Al3C [R-3m] | r²SCAN | phonon-limited resistivity at 300 K: 10 μΩ cm
Sr3YAl8 [P3m1], at the lattice parameters of Ca3YAl8 | r²SCAN | phonon-limited resistivity at 300 K: 26 μΩ cm
Ta2NbB4 [Immm] | GGA-PBEsol | phonon-limited resistivity at 300 K: 9 μΩ cm
V4AuGa [Cmmm] | GGA-PBEsol | phonon-limited resistivity at 300 K: 65 μΩ cm
TaRuPtCu [Pmmm] | r²SCAN | phonon-limited resistivity at 300 K: 10 μΩ cm
Ca3ZnAl3In2 [P-62m] | GGA-PBEsol | phonon-limited resistivity at 300 K: 28 μΩ cm
TiAlTa2C4 [P2/m] | GGA-PBEsol | phonon-limited resistivity at 300 K: 16 μΩ cm
CuAg3 [Pm-3m] | GGA-PBEsol | phonon-limited resistivity at 300 K: 2 μΩ cm
Ti6PtPd [Pm-3] | r²SCAN | phonon-limited resistivity at 300 K: 87 μΩ cm
Rh5Cu [P4/mmm] | r²SCAN | phonon-limited resistivity at 300 K: 9 μΩ cm
Ni2AgSn [Cmcm] | r²SCAN | phonon-limited resistivity at 300 K: 12 μΩ cm
BaSc3Al8 [P3m1] | GGA-PBEsol | phonon-limited resistivity at 300 K: 50 μΩ cm
Ba2ZnAl7 [P-4m2] | GGA-PBEsol | phonon-limited resistivity at 300 K: 27 μΩ cm
Nb2WMo [Cmm2] | r²SCAN | phonon-limited resistivity at 300 K: 8 μΩ cm
Au2AgZn [P4mm] | GGA-PBEsol | phonon-limited resistivity at 300 K: 6 μΩ cm
TiCuAl2 [P4/mmm] | GGA-PBEsol | phonon-limited resistivity at 300 K: 11 μΩ cm
RuCu [I41/amd] | r²SCAN | phonon-limited resistivity at 300 K: 26 μΩ cm
SrAuZn2Ge [I4mm] | r²SCAN | phonon-limited resistivity at 300 K: 14 μΩ cm
IrPtCu6 [P4/mmm] | GGA-PBEsol | phonon-limited resistivity at 300 K: 8 μΩ cm
Mg3AgAl3Ge2 [P-62m] | GGA-PBEsol | phonon-limited resistivity at 300 K: 19 μΩ cm
BaLa2Se3 [P-3m1] | GGA-PBEsol | phonon-limited resistivity at 300 K: 31 μΩ cm
Y3LiCu2 [P4/mmm], at the lattice parameters of Y3PdCu2 | r²SCAN | phonon-limited resistivity at 300 K: 26 μΩ cm
RuO2 [P42/mnm], +1.12% shear strain between [100] and [001] | GGA-PBEsol | phonon-limited resistivity at 300 K: 39 μΩ cm; vs experiment: unstrained RuO2 (P42/mnm): resistivity = 40 μΩ cm (298 K)
ZrTiN2 [R-3m] | r²SCAN | phonon-limited resistivity at 300 K: 20 μΩ cm
YIrCoSi2 [I-4m2], at the lattice parameters of CaIrCoSi2 | r²SCAN | phonon-limited resistivity at 300 K: 15 μΩ cm
Nb6CN5 [P-6m2] | GGA-PBEsol | phonon-limited resistivity at 300 K: 23 μΩ cm
TaAg2In [P4mm], at the lattice parameters of ZrAg2In | r²SCAN | phonon-limited resistivity at 300 K: 33 μΩ cm
ZrTiB4 [P6/mmm], superlattice with a 1 + 1 repeat | GGA-PBEsol (remark: doubtful: two programs disagree under PBEsol) | phonon-limited resistivity at 300 K: 6 μΩ cm
Cu6SnSb [Fm-3m] | r²SCAN | phonon-limited resistivity at 300 K: 7 μΩ cm
MgAgPdZn [F-43m], on the lattice of MgRhPdZn | GGA-PBEsol | phonon-limited resistivity at 300 K: 4 μΩ cm
Ru2GaAl [Fm-3m] | GGA-PBEsol | phonon-limited resistivity at 300 K: 9 μΩ cm
Hf3CN2 [P-62m], on the lattice of Nb3CN2 | GGA-PBEsol | phonon-limited resistivity at 300 K: 40 μΩ cm